α-cristobalite SiO2(101) with 4.9 single silanols per nm², band of the Si-O stretch of O bonded to Hf and Si (mixed with the bend of OH bonded to Hf and Si; Hf-O stretch of O bonded to Hf and Si; one mode per cell) at the reacting site before the step O-HfCl(OH)2* + H2O → O-Hf(OH)3* + HCl (earlier: HfCl4 binds at O-H and loses Cl as HCl, then H2O replaces the grafted group's Cl with OH, releasing HCl (twice)), 1.6 nm² cell by r²SCAN+rVV10 (remark: such values missed their lab check in r2SCAN+rVV10) → vibrational frequency in the harmonic approximation 1043 cm⁻¹, harmonic frequency with H replaced by D 1036 cm⁻¹